At the PBEsol level, BaIn₂Ga₂ intermetallic (space group I4/mmm) (at p = 4 GPa) shows a volume per atom of 23 Å³ per atom.